At the RPBE//rev-vdW-DF2 level, the reaction Ni(Me-amd)2* → Ni(CH3NC(CH2)NCH3)(Me-amd)* + H* on Si-terminated NiSi2(111) (Me-amd: N,N'-dimethylacetamidinate) (remark: this method puts whole depositions too far uphill) shows an energy change of the surface reaction, each species adsorbed on its own of 0.32 eV. At the r²SCAN+rVV10 level, Mo_3 cluster adsorbed on Mo(110) (most stable structure located, not reacted with the substrate) (remark: this method missed its lab check) shows an energy gain per atom on clustering of isolated adatoms (positive if clustering is favorable) of 0.27 eV, an energy required to detach a single atom from the cluster onto the bare surface as an isolated adatom of 0.43 eV, a ΔE per atom relative to bulk metal of 0.87 eV and a mean adsorption energy per atom relative to free atoms (positive = exothermic) of 5.12 eV.